{"formula": "MgAl2SnO6", "sg": "P-3m1", "xc": "HSE06+D3(BJ)", "theoretical energy band gap [eV]": 1.6}
{"formula": "LiNaAg2Se2", "sg": "P-3m1", "xc": "PET-OMAD-S (machine-learned potential)", "remark": "without LO-TO splitting", "highest phonon wavenumber at q = 0 (without LO–TO splitting) [cm-1]": 269}
{"formula": "ordered Cs0.5K0.5MgAs", "sg": "P4mm", "xc": "PBEsol on HSE06 bands + spin-orbit coupling", "isotropic average of the electron mobility at T = 300 K [cm² V⁻¹ s⁻¹]": 313.1, "basal-plane electron mobility at 300 K [cm² V⁻¹ s⁻¹]": 344.2, "electron mobility (∥ c, 300 K) [cm² V⁻¹ s⁻¹]": 251.1, "isotropically averaged hole mobility (T = 300 K) [cm² V⁻¹ s⁻¹]": 27.89, "μ_h in the basal plane at 300 K [cm² V⁻¹ s⁻¹]": 37.90, "μ_h,c (300 K) [cm² V⁻¹ s⁻¹]": 7.872}
{"formula": "Ca2FeO2F2", "sg": "I4/mmm", "xc": "r2SCAN+rVV10", "theoretical energy band gap [eV]": 0.0}
{"formula": "ordered Cs0.5Rb0.5LiSe", "sg": "P4mm", "xc": "LDA", "hole effective mass (harmonic mean over directions) [m_e]": 0.826}
{"formula": "stannite Cu2CdSnS4", "case": "at 1.5 GPa", "measured": "Cu2CdSnS4 (stannite, I-42m) at ambient pressure: band gap = 1.29 eV (direct)", "xc": "revPBE0", "theoretical lowest direct band-gap energy E_dir [eV]": 1.952}
{"formula": "Pd2AuZn3", "sg": "P4/mmm", "xc": "PBEsol", "lowest Γ-point phonon frequency excluding acoustic modes (imaginary reported as negative) [cm-1]": 61.73}
{"formula": "CsSrCO3F", "sg": "P-6m2", "case": "(11-20) in-plane biaxial strain of -0.75%", "xc": "r2SCAN+D3(BJ)-ATM", "volume per atom [A^3/atom]": 17}
{"formula": "KTlO2", "sg": "P-3m1", "xc": "PBEsol", "volume per atom [A^3/atom]": 16}
{"formula": "LaPd2Ga", "sg": "R-3m", "xc": "rSCAN", "density of states within about 0.2 eV of the Fermi energy [states/eV per atom]": 0.520, "average v_F [10⁵ m/s]": 5.682}
{"formula": "RhCu2", "sg": "P-62m", "xc": "r2SCAN+rVV10", "net spin moment [μB/atom]": 0.2}
{"formula": "ordered Sn0.5Si0.5O2", "sg": "Cmmm", "case": "at 10 GPa", "xc": "HSE06", "volume per atom [A^3/atom]": 9}
{"formula": "TiSnO4", "sg": "I-4m2", "xc": "HSE06", "theoretical lowest direct band-gap energy E_dir [eV]": 4.362}
{"formula": "TiSn3Te3S5", "sg": "Pm", "xc": "rVV10", "volumetric mass density [g cm⁻³]": 4.860, "average nearest-neighbor distance ⟨d_NN⟩ [Å]": 2.650, "unit-cell parameter a [Å]": 6.434, "b lattice parameter [Å]": 3.689, "c-axis length [Å]": 13.64, "cell angle beta (conventional cell) [deg]": 92.16}
{"formula": "Fe3Si", "sg": "Fm-3m", "case": "-2.4% uniaxial strain along [001], other dimensions held", "xc": "r2SCAN", "average nearest-neighbor distance ⟨d_NN⟩ [Å]": 2.416, "shortest Si nearest-neighbour distance [Å]": 2.416, "longest Si bond length in the first coordination shell [Å]": 2.416}
{"formula": "Nb2RuMo4", "sg": "R3m", "xc": "SevenNet-l3i5 (machine-learned potential)", "heat of formation [eV/atom]": -0.1}
{"formula": "CaIrSn", "sg": "P4/nmm", "xc": "TASK", "density of states within about 0.2 eV of the Fermi energy [states/eV per atom]": 0.415}
{"formula": "Ba2CdSeO6", "sg": "Fm-3m", "xc": "r2SCAN", "remark": "doubtful", "hole effective mass (harmonic mean over directions) [m_e]": 1.508}
{"formula": "Ba2Ni3", "sg": "P-3m1", "xc": "HSE06", "heat of formation [eV/atom]": 0.0}
{"formula": "HfTaNbC2", "sg": "C2", "xc": "mBEEF", "density of states within about 0.4 eV of the Fermi energy [states/eV per atom]": 0.300}
{"formula": "SnS2", "sg": "R-3m", "case": "(0001) in-plane biaxial strain of +0.8%", "xc": "rev-vdW-DF2", "volume per atom [A^3/atom]": 23}
{"formula": "NbRh3Cd2", "sg": "P4/mmm", "xc": "LDA", "remark": "doubtful: it includes the strain energy of another functional's geometry", "heat of formation [eV/atom]": -0.3}
{"formula": "ordered AlP0.5Sb0.5", "sg": "R3m", "xc": "PBEsol", "lowest Γ-point phonon frequency excluding acoustic modes (imaginary reported as negative) [cm-1]": 41.25}
{"formula": "AgCu2In", "sg": "Ama2", "xc": "r2SCAN", "room-temperature resistivity [uOhm cm]": 7}
{"formula": "In4PAsSb2", "sg": "R3m", "case": "at 0.5 GPa", "xc": "GAM", "volume per atom [A^3/atom]": 33}
{"formula": "ordered Sn0.2Ge0.4Si0.4", "sg": "R3m", "xc": "r2SCAN", "lowest Γ-point phonon frequency excluding acoustic modes (imaginary reported as negative) [cm-1]": 46.44}
{"formula": "CsPdCl3", "sg": "C2/m", "case": "in the CsPdBr3 lattice", "xc": "HSE06", "remark": "without LO-TO splitting", "highest phonon wavenumber at q = 0 (without LO–TO splitting) [cm-1]": 338}
{"formula": "MgB2GeN4", "sg": "I-42m", "case": "at 4 GPa", "xc": "M06-2X", "theoretical lowest direct band-gap energy E_dir [eV]": 7.338}
{"formula": "Ge2SnS2Se", "sg": "Cm", "xc": "HSE06", "remark": "doubtful: it relaxed to a cell whose proportions differ from the given one's by over 8%", "volume per atom [A^3/atom]": 23}
{"formula": "Nb5TiCN5", "sg": "P3m1", "xc": "rev-vdW-DF2", "density of states within about 0.4 eV of the Fermi energy [states/eV per atom]": 0.419}
{"formula": "Ga2GeTe", "sg": "I-42d", "xc": "MS-PBEl", "heat of formation [eV/atom]": -0.2}
{"formula": "ordered PtS0.75Se0.75Te0.5", "sg": "P3m1", "case": "in the Hf4S3Se3Te2 lattice", "xc": "HSE06", "remark": "doubtful: the gap is so narrow that the bands may be crossed or inverted", "theoretical energy band gap [eV]": 0.1}